Computed values

At the HSE06+D3 level, Ca₂Hg₅Cd₅O₁₀(OH)₂Cl₂ (R3m) shows a calculated minimum direct band gap of 1.18 eV, a calculated electronic band gap E_g with SOC included of 1.21 eV, a calculated density of 7.03 g/cm3 and an energy relative to competing phases of 23 meV per atom.
At the r2SCAN+rVV10 level, antifluorite lithium telluride shows a total magnetic moment per atom of 0.00 μB/atom.